When Ta3VCr8 (space group P-4m2) is calculated with PET-OMat-S (machine-learned potential), the elastic constant C44 is 70.16 GPa, the Poisson's ratio (Hill average) is 0.370, the longitudinal speed of sound in a polycrystal is 5.613 km/s, the transverse speed of sound in a polycrystal is 2.546 km/s and the elastic Debye temperature is 358.5 K.